Computed values

* monoclinic PtSiBi (C2/m): DFT (r2SCAN) states at Fermi level with spin-orbit coupling 0.31 per eV per atom
* hexagonal Ta4GaGeC2 (P-6m2): DFT (r2SCAN) states at Fermi level with spin-orbit coupling 0.34 per eV per atom